compound & space group & case & functional & remark & result \\
\hline
4H-silicon carbide & P6_3mc & interstitial titanium atom, 4H polytype, charge +2, spin 1, about C3v symmetry, nucleus: Si with 4 C at 1.88 Å, 3.95 Å from the atom with the most spin, mean of 3 alike & r²SCAN on HSE06 geometries & - & atomic spin population (Voronoi partitioning) 0.009 electrons \\
polar orthorhombic HfO2 (space group Pca2_1) with 3.12% of the cations replaced by Sc and 3.12% by Ta & - & no applied stress, Hf30ScTaO64 quasirandom supercell (one configuration), homogeneous reversal via polar-spacer layer interchange & HSE06 on r²SCAN+rVV10 geometries & not checked against measurements; may be too low, as this method's own top may lie elsewhere & ΔE_sw (switching barrier) 42.0 meV per formula unit \\
amorphous In-Ga oxide (In:Ga = 2:1) & - & O atom (bonded to 2 In and 1 Ga at 1.85 to 2.22 Å), defect-free, quenched sample 2 & r2SCAN meta-GGA & such values missed their lab check; a learned potential made the glass & C_Q (e²qQ/h) of ¹⁷O 5.79 MHz; η_Q 0.15 \\
Al(C2H5)2Cl adsorbed on Al/Co-terminated CoAl(110) & - & - & optB88-vdW//rev-vdW-DF2 & the same calculation in rev-vdW-DF2 missed its lab check on binding energies & harmonic-oscillator adsorption free energy at 10 Pa, 200 °C -0.41 eV; harmonic-oscillator adsorption free energy at 10 Pa, 300 °C -0.12 eV; harmonic-oscillator adsorption free energy at 10 Pa, 400 °C 0.16 eV \\
bare W(110) & - & reaction MoF6 → MoF5* + F* (dissociative adsorption), 1.13 nm² cell & RPBE//r²SCAN+rVV10 & not checked against measurements & reaction energy for the lowest-energy site found, from separated reactants to product -2.97 eV \\
gaseous BMe(NEtMe) & - & name: (ethylmethylamido)(methyl)boron & CCSD(T)//ωB97X-D3(BJ) & not checked against measurements & ionization energy without geometry relaxation 6.89 eV; ionization energy (adiabatic) 5.57 eV \\
substrate-free TiO2 film (tetragonal rutile, P42/mnm) with (001) orientation and 10 layers of cations & - & 2×2 lateral supercell (A = 84 Å²), top and bottom surfaces each carrying 2 NH3 & PBEsol on r²SCAN+rVV10 geometries & not checked against measurements; sensitive to the arrangement of H & absolute value of the vacuum-level discontinuity across the film 0.00 eV \\
orthorhombic disilicon dinitride oxide (Si2ON2) & Cmc2_1 & vanadium replacing silicon & r²SCAN with HSE06 band edges & such peaks were too low in GaN; this method missed its lab check on levels & vertical emission energy for radiative hole capture by the -1 state 2.78 eV \\
an isolated pair of neutral O and Mg atoms & - & lowest electronic state found, spin-unrestricted & scalar-relativistic r²SCAN & - & mean-square total spin ⟨S²⟩ at a distance of 0.07 Å 2.00; mean-square total spin ⟨S²⟩ at a distance of 0.1 Å 2.00; mean-square total spin ⟨S²⟩ at a distance of 0.125 Å 0.42; mean-square total spin ⟨S²⟩ at a distance of 0.15 Å 0.00; mean-square total spin ⟨S²⟩ at a distance of 0.2 Å 0.00; mean-square total spin ⟨S²⟩ at a distance of 0.25 Å 0.00 \\
cubic IrAl & Pm-3m & manganese on an iridium site at an antiphase domain boundary lying on (110), fault vector 1/2[1-11], slid laterally off the ideal configuration & RPBE on r²SCAN geometries & not checked against measurements; the reference site may not be converged; a structure wasn't relaxed in its final electronic state; the guest's magnetic state differs between sites & E_seg at the site nearest the fault plane, negative for binding 0.245 eV \\
initially bare Si(100), with buckled dimers (p(2×2)), after adsorbing 10.2 Cl per nm² & - & removal of one surface atom as SiCl4(g), 1.18 nm² cell & HSE06//r²SCAN+rVV10 & not checked against measurements; a rebuilt layer, which a real surface needn't reach; an upper bound & removal energy of the most easily removed site found, with surface species providing any ligands 0.32 eV \\
isolated neutral Rh–Ag atom pair & - & ΔE = E_pair − ΣE_atom, lowest electronic state identified & scalar-relativistic ωB97M-V & not checked against measurements & two-body interaction energy at 0.35 Å separation 8365.0 eV; two-body interaction energy at 0.4 Å separation 5731.1 eV; two-body interaction energy at 0.45 Å separation 4096.7 eV; two-body interaction energy at 0.5 Å separation 3028.2 eV; two-body interaction energy at 0.6 Å separation 1728.6 eV; two-body interaction energy at 0.7 Å separation 993.4 eV \\
isolated neutral Cs–Re atom pair & - & ΔE = E_pair − ΣE_atom, lowest electronic state identified & scalar-relativistic MP2 & not checked against measurements; lacks spin-orbit coupling, which matters here & two-body interaction energy at 1.2 Å separation 141.5 eV; two-body interaction energy at 1.3 Å separation 93.50 eV; two-body interaction energy at 1.4 Å separation 61.87 eV; two-body interaction energy at 1.5 Å separation 41.21 eV; two-body interaction energy at 1.6 Å separation 27.28 eV; two-body interaction energy at 1.8 Å separation 11.50 eV \\
adsorbate-free Si(001)-2×1 with one P atom on the nearest crystallographically similar top site not bonded to the site & - & reaction SiH3CH3(g) → SiH2CH3* + H* (dissociative adsorption) at the two atoms of one dimer (bare Si and bare Si), surface supercell of 2.36 nm² & r²SCAN+rVV10 & this method missed its lab check on barriers & activation barrier relative to the adsorbed state 0.33 eV; transition-state energy relative to the separated reactants -0.29 eV; barrier for the reverse reaction 2.10 eV; energetic span δE, max(E_j − E_i) with state j after state i 0.33 eV \\
an isolated pair of neutral Al and Sc atoms & - & lowest electronic state found, relative to the separate atoms & scalar-relativistic MP2 & not checked against measurements & two-body interaction energy at 1 Å separation 75.57 eV; two-body interaction energy at 1.1 Å separation 50.40 eV; two-body interaction energy at 1.2 Å separation 31.85 eV; two-body interaction energy at 1.3 Å separation 20.87 eV; two-body interaction energy at 1.4 Å separation 13.91 eV; two-body interaction energy at 1.5 Å separation 9.432 eV \\
cubic nickel monoaluminide (NiAl) & Pm-3m & freestanding 1.21 nm thick membrane with (110) surface orientation, made, 6 atomic layers thick, top surface covered by an ordered oxygen overlayer at 8.6 atoms nm⁻², T = 300 K, current ∥ [1-10] & r2SCAN meta-GGA & not checked against measurements & conductance per unit width in the ballistic limit (Fermi energy shifted by -0.2 eV) 8.15 G₀/nm; conductance per unit width in the ballistic limit (Fermi energy shifted by -0.1 eV) 8.11 G₀/nm; conductance per unit width in the ballistic limit (Fermi energy shifted by +0.1 eV) 7.92 G₀/nm; conductance per unit width in the ballistic limit (Fermi energy shifted by +0.2 eV) 8.28 G₀/nm \\
orthorhombic dinickel silicide (Ni2Si) & Pnma & Si excess of 0.2 at.% & PBEsol + transition-state theory with r²SCAN vibrations & the same calculation in r2SCAN missed its lab check on diffusion in compounds; a lower path may exist & diffusion activation energy Q of Si along [100] for net transport, not tracer diffusion, at 300 °C 1.32 eV; base-10 logarithm of the net-transport diffusion coefficient of silicon along [100], as distinct from its tracer value, in cm²/s at 100 °C -23.8; base-10 logarithm of the net-transport diffusion coefficient of silicon along [100], as distinct from its tracer value, in cm²/s at 300 °C -17.3; base-10 logarithm of the net-transport diffusion coefficient of silicon along [100], as distinct from its tracer value, in cm²/s at 400 °C -15.6 \\
gaseous RuMeF2⁺ & - & quintet, cation of: difluoro(methyl)ruthenium & r²SCAN-D4//ωB97X-D3(BJ) & the singlet is spin-contaminated, so the true gap may differ much; a ground state's spin is unsure & E(singlet) − E(quintet) 0.53 eV \\
gas-phase DEA pathway of Ba(OH)2 with Ba(OH)⁻ as the ionic fragment and OH as the neutral fragment & - & - & B2GP-PLYP-D3(BJ)//ωB97X-D3(BJ) & not checked against measurements & 0 K thermochemical limit for the reaction 3.82 eV \\
N2 adsorbed on bare cubic TaN(100), distorted & - & coverage 0.65 per nm², intact & r²SCAN+rVV10 & this method missed its lab check; the thin slab distorts; the surface is metastable, as it has a lower form & energy of adsorption, negative when adsorption is favorable -0.69 eV \\
clean (11-20) AlN & - & neutral Si atom on Al's site, simulation cell of area 1.07 nm² & rev-vdW-DF2//r²SCAN+rVV10 & r2SCAN+rVV10 missed its lab check; includes a rearrangement of the surface; the reference has a trapped carrier, so it depends on that one's depth & segregation energy from the fifth atomic layer to the fourth atomic layer (negative if favourable) -0.21 eV \\
Cu2O(100) with bridging OH at an areal density of 5.6/nm², standing in for copper's native oxide & - & reaction MoO2Br2 → MoO2Br* + Br* (with one of the surface's OH pulled off it and onto the Mo), lateral cell area 1.43 nm², under 10 Pa of gas & transition-state theory on rev-vdW-DF2//r²SCAN+rVV10 & this method missed its lab check on sticking probabilities; an electron probably moves on adsorption; its electronic state is in doubt; the product can fall back, so it assumes a further step that takes 1 s & base-10 logarithm of the per-site net rate in s⁻¹ at 150 °C, assuming no competing reactions 3.4; base-10 logarithm of the per-site net rate in s⁻¹ at 250 °C, assuming no competing reactions 0.3; base-10 logarithm of the per-site net rate in s⁻¹ at 350 °C, assuming no competing reactions -1.9; base-10 logarithm of the per-site net rate in s⁻¹ at 450 °C, assuming no competing reactions -3.5 \\
amorphous InGaZnO4 & - & O atom (neighbours Ga at 1.85 Å (which has 4 O), Zn at 1.94 Å (4 O), Ga at 1.95 Å (5 O)), defect-free, quenched sample 8, 1 eV broadening, energy scale calibrated to ZnO's measured peak & r²SCAN with half a core hole & such values missed their lab check; a learned potential made the glass & O K-edge onset energy (σ = 0.25 Mb) 532.25 eV; spectral centroid E_c of the oxygen K-edge absorption in the range 528 to 548 eV 539.28 eV; X-ray absorption peak energy E_p (O K edge, 1st of 2 peaks) 537.5 eV; energy of the 2nd of 2 peaks in the O K-edge XANES 539.2 eV \\
hexagonal molybdenum phosphide (MoP) & P-6m2 & freestanding 1.11 nm thick membrane with (0001) surface orientation, made, conduction along [1-100] at 300 K, ordered array of 5.5 nitrogen adatoms per nm² on the upper face of 7 atomic layers ending in molybdenum on both sides & r2SCAN meta-GGA & not checked against measurements & G_ball/W 6.62 G₀/nm; Sharvin conductance per unit cross section G_Sh/A 0.461 ×10¹⁵ S/m²; ballistic conductance per unit area relative to bulk 0.777; (σ/τ)/(σ/τ)_bulk at equal constant τ 0.340; ballistic conductance ratio G/G_clean (same crystallographic direction) 0.798 \\
MoNiP8 & P-31c & r2SCAN structure & HSE06 + Boltzmann transport with a constant mean free path & the same calculation in r2SCAN missed its lab check; its Fermi surface is small, so slight doping could change this greatly; this method found a gap on its coarse mesh, which may be false; the mean Hall coefficient's sign depends on the scattering that is assumed & ordinary R_H (B ∥ a, B → 0, 295 K) 33.5 ×10⁻¹⁰ m³/C; low-field ordinary R_H (295 K, H ∥ c) 134 ×10⁻¹⁰ m³/C; ordinary ⟨R_H⟩ (295 K, B → 0, orientation average) 67.0 ×10⁻¹⁰ m³/C \\
CH3N(C)CH2CH(CH2)O adsorbate on Ni(111) & - & - & r²SCAN+rVV10//rev-vdW-DF2 & the same calculation in rev-vdW-DF2 missed its lab check & formation energy referenced to gas-phase CH4, NH3, H2O and H2 5.51 eV \\
Br⁻ + WOBr3⁺ ion-pair channel of gas-phase WOBr4 under electron impact & - & - & PBE0-D3(BJ)//ωB97X-D3(BJ) & not checked against measurements & 0 K thermochemical limit for the reaction 6.65 eV \\
amorphous gallium zinc oxide with an atomic Ga:Zn ratio of 2:1 & - & Zn atom (bonded to 4 O; 3.08 Å from the defect) at an O vacancy holding one H (charge -1; as H on metal; the missing O was bonded to 2 Ga and 1 Zn; nearest metals Ga at 1.4 Å, Zn at 1.5 Å, Ga at 2.1 Å, Zn at 3.1 Å and Ga at 3.3 Å) & r2SCAN meta-GGA & not checked against measurements; a learned potential made the glass; metals trap two of the electrons, and in HSE06 such forms are almost never as stable as charge +1; without the cell's charged background, about 0.2 eV higher per unit of positive charge; with the core hole its sign may differ & initial-state contribution to the Zn 1s binding energy shift from the average over Zn atoms in the defect-free film 0.13 eV; defect-induced initial-state shift in the Zn 1s binding energy of the same atom -0.01 eV \\
TiN(100) (clean surface) & - & reaction [C2H3O2]* + MoOF4 → F* + [C2H3O2]MoOF3* at a full inhibitor layer of acetic acid (bound by AcOH → C2H3O2* + ½ H2; 5.6 per nm²), lateral cell area 1.78 nm², under 10 Pa of gas & transition-state theory on optB88-vdW//r²SCAN+rVV10 & not checked against measurements; each molecule is taken to wait as the bound ion; its electronic state is in doubt; the adsorbed precursor is ionized, so this holds only at about one per cell; with estimated vibrations & Arrhenius activation energy of the reaction from the adsorbed state at 400 °C 0.64 eV; log10 of the first-order rate constant for reaction of the adsorbed species, in s⁻¹, at 400 °C 6.0; log10 of the one-way (forward) rate per site in s⁻¹ at 400 °C, with no reverse reaction 2.6 \\
Ga,F-codoped polar orthorhombic ZrO2 (Pca2₁) with Ga on 12.5% of cation sites and F on 6.25% of anion sites & - & zero stress, one Zr28Ga4O60F4 special quasirandom structure (SQS) & DFT-LDA & not checked against measurements & calculated energy gap (counting any defect levels) 3.85 eV \\
clean molybdenum (110) surface & - & ordered monolayer of the alcohol C12H26O (R-OH → RO* + ½ H2, R = dodecyl), grafting density 4.09 molecules/nm², 2 per simulation cell & optB88-vdW on rev-vdW-DF2 geometries & not checked against measurements; noisy by about 0.05 eV & work function of the bare surface 4.85 eV \\
CoSi & P213 & - & PBEsol on rescaled r²SCAN geometries & not checked against measurements & bulk ballistic conductance per unit area along [010] at 300 K 0.0757 ×10¹⁵ S/m² \\